First-principles data

monoclinic At3 Br5 Hg4 (space group #8) was studied in rVV10, where its volume equals 35.6 Å3/atom. tetragonal B2 N1 P1 (space group #115) was studied in GGA-PBEsol (remark: doubtful), where its m_e* equals 0.31 m_0. Within optB86b-vdW, orthorhombic O5 Y2 Zr1 (space group #63) is found to have a directionally averaged hole effective mass (harmonic mean) of 1.312 m_0. triclinic ordered Ga2Se0.5S0.5Te2 (space group #1) was studied in GGA-PBEsol, where its volume equals 28.6 Å3/atom. Within MACE-MPA-0 (machine-learned potential), tetragonal As2 Co1 La1 Pt1 (space group #119) is found to have a highest zone-center phonon frequency of the computed cell of 214.7 cm^-1. Within GGA-PBEsol, monoclinic Cd1 Ga1 In1 Se2 Te2 (space group #5) (at 4 GPa) is found to have a volume of 27.3 Å3/atom. Within mBEEF, Pt5In (space group P-62m) (-0.8% biaxial strain in the (0001) plane) is found to have a theoretical band gap of 0.00 eV. hexagonal Al5 Rh3 (space group #187) was studied in LDA, where its volume equals 14.2 Å3/atom. Within TASK, rhombohedral ordered Mg0.25Hg0.25Zn0.5S (space group #160) (+2.4% biaxial strain in the (0001) plane) is found to have a theoretical lowest direct bandgap of 2.091 eV. Within HSE, Nb2Mo3 (space group R-3m) (at 6 GPa) is found to have a theoretical band gap of 0.00 eV. Within TM, GaBAs2 (space group P3m1) (+1.2% biaxial strain in the (0001) plane) (remark: doubtful: the cell isn't fully relaxed) is found to have an energy difference ΔE with respect to the unstrained lattice of 3.136 meV per atom and a ⟨σ_∥⟩ (tension positive) of 2.118 GPa. monoclinic ordered GeS0.2Te0.8 (space group #12) was studied in GGA-PBEsol, where its arithmetic mean of the Voigt and Reuss shear moduli equals 44.80 GPa, its VRH Young's modulus equals 107.1 GPa, its Hill-averaged Poisson ratio equals 0.195, its longitudinal sound speed in the polycrystalline material equals 4.370 km s⁻¹, its v_t (polycrystal) equals 2.690 km s⁻¹ and its θ_D from elastic constants equals 305.1 K. Within r²SCAN, SnHg2ZnTe4 (space group P3m1) is found to have a theoretical band gap of 0.28 eV. Within HISS, rhombohedral Bi2 Ge1 Se1 Te3 (space group #160) is found to have a theoretical lowest direct bandgap of 0.330 eV. Within HSE, tetragonal magnesium indium sulfide (space group #121) is found to have a theoretical lowest direct bandgap of 2.768 eV. trigonal ordered Hf1.5Zr0.5InC (space group #156) was studied in r²SCAN, where its electrical resistivity at 300 K equals 13.3 μΩ·cm. Within HSE, SrCaCd2 (space group Fm-3m) (on the lattice of SrCaAg2) (remark: without LO-TO splitting) is found to have a maximum zone-center phonon frequency (no LO-TO splitting) of 167 cm^-1. Within r²SCAN, orthorhombic Al4 O10 Si1 Zr1 (space group #38) is found to have a volume of 10.2 Å3/atom. L12 CrNi3 (space group Pm-3m) (+1% uniaxial strain along [001]) was studied in SevenNet-l3i5 (machine-learned potential), where its lowest optical phonon frequency at Γ (imaginary shown as negative) equals 162.4 cm^-1. tetragonal Mn1 Pt8 (space group #139) (+2.25% shear strain between [100] and [001]) was studied in MACE-MPA-0 (machine-learned potential), where its lowest optical phonon frequency at Γ (imaginary shown as negative) equals 79.54 cm^-1. Within MACE-MPA-0 (machine-learned potential), Ti3AsN2 (space group P63/mmc) is found to have an arithmetic mean of the Voigt and Reuss shear moduli of 112.6 GPa, a VRH Young's modulus of 284.6 GPa, an elastic stiffness coefficient c11 of 348.5 GPa, an elastic stiffness coefficient c12 of 131.0 GPa, an elastic stiffness coefficient c13 of 148.2 GPa and an elastic stiffness coefficient c33 of 265.3 GPa. Within GGA-PBEsol, Zn4S2SeTe (space group Pm) (+1.6% uniaxial strain along [100]) (remark: without LO-TO splitting) is found to have a maximum zone-center phonon frequency (no LO-TO splitting) of 307 cm^-1. Within r²SCAN, rhombohedral Cl3 Cs1 (space group #166) is found to have a heat of formation of -1.17 eV per atom. tetragonal V5 W2 Zr1 (space group #139) was studied in r²SCAN, where its electrical resistivity at 300 K equals 30.1 μΩ·cm.